Calculated properties

Task: estimate the LAK ΔSCF on r²SCAN geometries result for a Ti atom (bonded to 5 N at 2.00 to 2.16 Å and 1 F at 2.10 Å; bonded to the added F; in the electrode's outer plane) at F on O's site (1.9 Å into the amorphous ZrO2 from the electrode's outer plane) in a stack of amorphous ZrO2 sandwiched between TiN(001) electrodes with 5.2 additional O atoms/nm² (remark: atoms' shifts narrowly missed their lab check; one small model of the interface).
Answer: ΔBE (Ti 2p, same atom, with defect minus without) -0.42 eV

Q: What does LAK ΔSCF on r²SCAN geometries give for a Ti atom (bonded to 1 O at 1.80 Å and 4 N at 1.98 to 2.28 Å; 2.3 Å from the defect's centre; in the electrode's outer plane) at an N vacancy (in the electrode's outer plane) in a stack of amorphous Ta2O5 between TiN(001) electrodes with 5.2 more O per nm² (remark: atoms' shifts narrowly missed their lab check; one small model of the interface)?
A: The ΔBE (Ti 2p, same atom, with defect minus without) is -0.27 eV.